{"compound": "amorphous InGaZnO_x (In/Ga/Zn molar ratio 3/1/1)", "system": "O atom (neighbours Ga at 1.80 Å (which has 4 O), Zn at 1.94 Å (4 O), In at 2.12 Å (5 O); 2.45 Å from the defect) at interstitial H (charge -1; as H on metal; nearest metals Ga at 1.6 Å, Ga at 2.1 Å, Ga at 3.1 Å, In at 3.2 Å and In at 3.2 Å)", "method": "HSE06 on r2SCAN geometries", "remark": "such values missed their lab check; a learned potential made the glass; usually not the lowest form at this charge", "C_Q(¹⁷O) [MHz]": 4.28, "asymmetry parameter of the nuclear quadrupole interaction": 0.57}
{"compound": "Ta", "space_group": "Im-3m", "system": "Be on Ta's site at the coherent twin boundary on (112), after sliding sideways from the ideal structure", "method": "r2SCAN", "Bader charge on Be at the site closest to the fault plane [e]": 0.13, "nearest-neighbor distance of Be on the site nearest the fault plane [Å]": 2.749, "QTAIM charge of Be at a site remote from the fault [e]": 0.06, "nearest-neighbor distance of Be far from the fault [Å]": 2.797, "V_rel (far from the fault) [Å³]": -6.6}